First-principles data

Formula & Space group & System & Theory & Result & measured \\
\hline
Y2NiIr & Fm-3m & spin-orbit: if heavy & Ziman's formula (on r²SCAN's electron-phonon coupling, with PBEsol's spin-orbit correction) & r2SCAN phonon-limited temperature coefficient of resistivity α at room temperature with any correction for spin-orbit coupling 0.349 % per K & - \\
rhombohedral CoMnO$_{3}$ & R$\bar{3}$ & - & r²SCAN+U & r2SCAN+U BTE phonon MFP at 50% thermal conductivity accumulation at room temperature 66.2 nm; r2SCAN+U BTE 4ph share of heat-carrying phonon scattering at room temperature 5.0 % & - \\
cubic Li$_{2}$AuSn & F$\bar{4}$3m & - & r2SCAN & compression modulus 65 GPa & - \\
triclinic OsMo$_{2}$Te$_{4}$ & P$\bar{1}$ & - & r²SCAN+rVV10 & density 8.36 g/cm3; energy above the convex hull of competing phases -21 meV per atom; energy of cohesion 4.66 eV per atom & - \\
trigonal SrMgIr$_{2}$O$_{6}$ & P$\bar{3}$1m & - & r2SCAN & max. atomic moment 0.50 μB; J$_{s}$ 0.00 T; E(lowest non-FM order) − E(FM) -7 meV per magnetic atom & - \\
hexagonal CaAg$_{5}$ & P6/mmm & - & r2SCAN & density 7.72 g/cm3; energy above the convex hull of competing phases 9 meV per atom; energy of cohesion 2.89 eV per atom; DOS at E$_{F}$ 0.35 per eV per atom & - \\
Ti5CS4 & R-3m & (01-12) surface & r2SCAN & WF 4.1 eV & - \\
monoclinic ordered Ba$_{0.5}$Sr$_{0.5}$MgZnP$_{2}$ & P2$_{1}$/m & - & r²SCAN+rVV10 & shear elastic modulus 34 GPa; modulus of elasticity in tension 87 GPa & - \\
Ta2O5 & C2 & - & r²SCAN+rVV10 & E$_{f}$ -2.7 eV per atom & Ta2O5 (phase not stated): formation enthalpy = -2090 kJ/mol, or -3.094 eV/atom (298 K) \\
cubic SbF$_{3}$ & Pm$\bar{3}$m & - & r2SCAN & density 3.49 g/cm3; energy of cohesion 3.60 eV per atom & SbF3 (Ama2): cohesive energy = 352 kcal/mol, or 3.82 eV per atom (298 K); SbF3 (orthorhombic, Ama2): density = 4.38 g/cm³ (298 K) \\
tetragonal ordered LiIn$_{0.5}$Ga$_{0.5}$Te$_{2}$ & I$\bar{4}$ & - & r²SCAN+rVV10 & density 4.74 g/cm3; energy above the convex hull of competing phases 1 meV per atom; energy of cohesion 3.10 eV per atom & - \\
triclinic ordered Ga$_{0.5}$Al$_{1.5}$O$_{3}$ & P$\bar{1}$ & - & Boltzmann equation in r²SCAN & Wigner coherence term as a fraction of the total lattice thermal conductivity at room temperature (r2SCAN, Boltzmann transport) 2.59 %; ratio of largest to smallest principal lattice thermal conductivity at room temperature from the phonon Boltzmann equation at the r²SCAN level 1.26; minimum principal component of κ$_{ph}$(300 K) from the BTE at the r²SCAN level 19.35 W/mK; mean phonon Γ/ω at room temperature (r2SCAN BTE) 0.82 %; average κ$_{L}$ at room temperature (BTE, r2SCAN) 22.18 W/mK; r²SCAN κ$_{l}$,avg at room temperature and grain size d = 20 nm 6.7 W/mK & - \\
PdBe2 & P-62m & - & r2SCAN & density 6.35 g/cm3; energy above the convex hull of competing phases 230 meV per atom; energy of cohesion 4.12 eV per atom; DOS at E$_{F}$ 0.27 per eV per atom & - \\
rhombohedral TlCu$_{3}$In$_{6}$GeTe$_{13}$ & R3 & - & r²SCAN+rVV10 & density 5.93 g/cm3; energy above the convex hull of competing phases 37 meV per atom; energy of cohesion 3.11 eV per atom & - \\
monoclinic K$_{2}$Cu$_{3}$Se$_{3}$ & C2/m & - & r²SCAN+rVV10, for the best-conducting or the mean polarisation & lowest plasmon energy for the most conductive or the average polarisation 1.50 eV & - \\
cubic ordered Hg$_{0.25}$Cd$_{0.75}$Te & P$\bar{4}$3m & - & r²SCAN+rVV10 & compression modulus 43 GPa & - \\
orthorhombic ordered Sc$_{2}$Se$_{0.5}$S$_{2.5}$ & Pmmm & - & G0W0 from r²SCAN (with r²SCAN's spin-orbit coupling added) & calculated direct bandgap E$_{g}$,dir (G0W0 with SOC) 2.41 eV; calculated G₀W₀+SOC gap difference E$_{g}$(direct) − E$_{g}$(fundamental) 0.00 eV & - \\
rhombohedral BeAlAsTe & R3m & temperature: 300 & Boltzmann equation in PET-MAD, on a structure that the potential relaxed and DFT didn't & relative coherence contribution to the lattice thermal conductivity at room temperature (BTE, machine-learned potential) 0.21 %; fraction of the scattering of heat-carrying phonons arising from four-phonon (4ph) processes at room temperature in a Boltzmann transport calculation with a machine learning interatomic potential (MLIP) 10.9 %; Λ$_{50}$ at room temperature (phonon BTE, MLIP) 184.4 nm; a-axis lattice thermal conductivity at room temperature (BTE, machine-learned potential) 57.53 W/mK; lattice thermal conductivity κ$_{b}$ at room temperature from BTE calculations with an ML potential 57.53 W/mK; phonon thermal conductivity along the c axis at room temperature from the BTE with an ML potential 46.38 W/mK & - \\
zincblende LiF & - & - & DD-r²SCANH & calculated E$_{g}$ 14.6 eV & LiF (rock salt, Fm-3m): band gap = 13.7 eV (mostly low-temperature values) \\
orthorhombic MgGaAlO$_{4}$ & Imma & - & HSE06 & calculated E$_{g}$ 5.3 eV & - \\
orthorhombic Ba$_{2}$AuP(201) slab & Cmcm & - & r²SCAN+rVV10 & specific surface energy 0.6 J m⁻² & - \\
orthorhombic Ag$_{3}$PS$_{4}$ & Pmn2$_{1}$ & - & Meep, on r²SCAN+rVV10 with the gap of HSE06 & ER of the wire-grid polarizer (WGP) at 193 nm 37.7 dB; pass-axis transmittance of the wire grid at 193 nm 26 % & - \\
tetragonal NaHg$_{2}$GaTe$_{4}$ & I$\bar{4}$2m & - & HSE06+D3 & E$_{f}$ -0.4 eV per atom & - \\
chalcopyrite CuBSe$_{2}$(110) slab & - & - & r²SCAN+rVV10 & IP 5.3 eV & - \\
tetragonal In$_{4}$S$_{5}$ & I4/m & - & r2SCAN & compression modulus 64 GPa & - \\
orthorhombic Cs$_{2}$PdTe & Cmcm & - & HSE06 & total magnetic moment per atom 0.0 μ_B/atom & - \\
orthorhombic ZrSn$_{3}$O$_{8}$ & Pmmm & temperature: 300 & Boltzmann equation in r²SCAN & κ$_{l}$,avg at room temperature (r²SCAN) 31.9 W/mK; minimum principal component of κ$_{ph}$(300 K) from the BTE at the r²SCAN level 26.32 W/mK; ratio of largest to smallest principal lattice thermal conductivity at room temperature from the phonon Boltzmann equation at the r²SCAN level 1.60; mean phonon Γ/ω at room temperature (r2SCAN BTE) 1.00 %; Wigner coherence term as a fraction of the total lattice thermal conductivity at room temperature (r2SCAN, Boltzmann transport) 1.00 % & - \\
rhombohedral CH$_{3}$NH$_{3}$Na$_{2}$InSi(BF$_{4}$)$_{2}$F$_{6}$ & R3m & - & r²SCAN+rVV10 & compression modulus 27 GPa & - \\
tetragonal Be$_{2}$GeS$_{4}$ & I$\bar{4}$2m & - & HSE06 & calculated E$_{g}$ 3.1 eV & - \\
tetragonal MgPt & P4/mmm & - & PBEsol & V/N 15 A^3/atom & - \\
NaTlS & Pnma & - & PBEsol & shear elastic modulus 14 GPa; modulus of elasticity in tension 36 GPa & - \\
Cd3Zn5Br16 & C2 & - & r²SCAN with spin-orbit coupling & r²SCAN spin-splitting energy ΔE at the VBM 0.000 meV; r2SCAN k-linear spin-splitting coefficient at the VBM 0.01 eV Å; Rashba character of the spin texture around the valence band maximum in r²SCAN 0.00 %; r2SCAN spin splitting at the conduction band minimum 0.000 meV; r2SCAN k-linear spin-splitting coefficient at the CBM 0.01 eV Å & - \\